DFT results

[r2SCAN meta-GGA] Ge dangling bond (backed by three O) with added OH near the interface of nitrided GeO2 on Ge(001), within non-crystalline GeO2, 5.1 Å from interface no. 1 (remark: one site in one model; this method missed its lab check): relaxed O-H bond length, charge 0 = 0.973 Å, harmonic O-H stretch frequency at charge 0 = 3621 cm^-1, O-H stretching-mode wavenumber including anharmonicity, charge state 0 = 3414 cm^-1, harmonic vibrational frequency of the O-D stretch, charge 0 = 2636 cm^-1, anharmonic O-D LVM wavenumber, q = 0 = 2526 cm^-1